α-cristobalite SiO2(101) with 4.9 single silanols per nm², reaction O-AlMe2* + N2O → O-AlMe(OMe)* + N2 (oxidant's insertion; following O-H* + AlMe3 → O-AlMe2* + CH4; the grafted Al is bonded to one O and one OH of the surface), 1.63 nm² cell by rev-vdW-DF2//r2SCAN+rVV10 (remark: not checked against measurements) -> activation barrier (from the adsorbed state) 1.53 eV, transition-state energy (relative to the separated reactants) 1.29 eV, reverse barrier (from the adsorbed products) 4.82 eV, overall barrier (largest rise from any state to a later one, desorption included) 1.53 eV